First-principles data

SnCuBaAs2 (C2/m, #12) was studied in r2SCAN+rVV10, where its mean Bader basin volume (Ba) equals 27.1 Å³, its mean Bader basin volume (Cu) equals 14.6 Å³, its mean Bader basin volume (Sn) equals 26.8 Å³ and its mean Bader basin volume (As) equals 28.2 Å³.